{"compound": "cubic Sc3AuC", "space_group": "Pm-3m, #221", "method": "r²SCAN", "formation energy [eV/atom]": -0.7}
{"compound": "tetragonal K4U3MoO12", "space_group": "I4/mmm, #139", "method": "r2SCAN+U", "formation energy [eV/atom]": -2.8}
{"compound": "orthorhombic Y5Sb4Se", "space_group": "Immm, #71", "method": "r2SCAN+rVV10", "formation energy [eV/atom]": -1.5}
{"compound": "monoclinic SrLu2F8", "space_group": "C2/m, #12", "method": "r²SCAN", "formation energy [eV/atom]": -4.4}